Calculations on Sc4Si (Pbcm) with r2SCAN meta-GGA yield a net moment of 0.41 μB per atom.

Calculations on Zn4BeTe5 (R3m) with HSE06+D3 yield a net moment of 0.00 μB per atom.

With r2SCAN meta-GGA, we obtain for TbMnMo5S8 (P1) (remark: 4f moments left out) a net moment of 0.00 μB per atom.

Calculations on Sc2Ir2B (C2/c) with r2SCAN meta-GGA yield a net moment of 0.00 μB per atom.

With r2SCAN+rVV10, we obtain for LuGa3O6 (Pna21) a net moment of 0.00 μB per atom.

With r2SCAN meta-GGA, we obtain for PbPd2TiO5 (P21/c) a net moment of 0.00 μB per atom.

Calculations on Ti8Co2ZnC8 (I4/mmm) with r2SCAN meta-GGA yield a net moment of 0.00 μB per atom.

Calculations on ScTaO3(SO4) (C2/c) with r2SCAN+rVV10 yield a net moment of 0.00 μB per atom.

With r2SCAN meta-GGA, we obtain for LaYCrO6 (Cc) a net moment of 0.00 μB per atom.

Calculations on Na2CBr (Immm) with r2SCAN meta-GGA yield a net moment of 0.00 μB per atom.

With r2SCAN+rVV10, we obtain for Mg2Fe5Cu2CdAl6 (P4/mmm) a net moment of 0.00 μB per atom.

With r2SCAN+U, we obtain for Ni3IrO5 (P-1) (remark: the magnetic order is undecided) a net moment of 0.00 μB per atom.

Calculations on CoRu (P6_3/mmc) with r2SCAN meta-GGA yield a net moment of 0.00 μB per atom.

Calculations on BaNiTe3 (Pnma) with r2SCAN meta-GGA yield a net moment of 0.00 μB per atom.

Calculations on hexagonal Ni2P with r2SCAN meta-GGA yield a net moment of 0.00 μB per atom.

With r2SCAN meta-GGA, we obtain for Ca3AsP (Ibca) a net moment of 0.00 μB per atom.